Crystal, Symmetry, Functional, Result
Ca2Cu5Al5, Pmmm, DFT-r2SCAN, spectral position of the reflectivity minimum 670 nm; reflectance at the dip 53 %
FrSr(BH4)3, P21212, DFT-r2SCAN, formation energy per atom -0.45 eV atom⁻¹
Pd12Au3Zn, P4/mmm, DFT-r2SCAN, shear modulus μ 45.6 GPa; Young's modulus 126 GPa; Poisson ratio 0.38; density 13.1 g/cm^3; bulk modulus B 175 GPa; universal elastic anisotropy index 1.4
orthorhombic MoRuP, -, DFT-r2SCAN, maximum sphere-projected spin moment 0.49 μB; average spin splitting within 1 eV below the valence band maximum 0.044 eV; mean spin-splitting energy over the first 1 eV of the unoccupied bands 0.035 eV; maximum current spin polarization 15 %
C10H14N2O4, P-1, r²SCAN+rVV10, N 2p PDOS per atom integrated over occupied states 3.5; occupied N 2p band centre relative to the VBM -6.20 eV
Cr2(PO4)I, P21/c, r²SCAN+U, C44 34.9 GPa; C55 34.2 GPa; C66 23.5 GPa; C15 5.7 GPa; C25 -14.2 GPa; C35 -34.7 GPa
Ag2V3TeS6, Amm2, DFT-HSE06, calculated smallest valence-to-conduction band separation at the same k-point 0.66 eV
C6ON4, P21/c, r²SCAN+rVV10 shifted to the HSE06 gap, static refractive index n(0) 1.70; optical permittivity ε_opt 2.88; refractive index at a wavelength of 589 nm 1.73; Δn(λ → ∞) 0.116; optical birefringence at 589 nm 0.124; Vd 36
Nb3PdAg, I4mm, DFT-r2SCAN, minimum niobium–palladium bond distance d_min 2.77 Å; closest Nb–Nb contact distance 2.80 Å; minimum palladium–silver bond distance d_min 2.81 Å
α-BaV2(P2O7)2, -, r²SCAN+U, minimum phosphorus–oxygen bond distance d_min 1.51 Å; minimum vanadium–oxygen bond distance d_min 1.95 Å; minimum barium–oxygen bond distance d_min 2.81 Å
Sn3Se4, C2/m, r²SCAN+rVV10, average Bader volume of Sn 21.0 Å^3; average Bader volume of Se 32.3 Å^3
Ac2AgO4, I4/mmm, DFT-r2SCAN, N(EF) 0.083 per eV per atom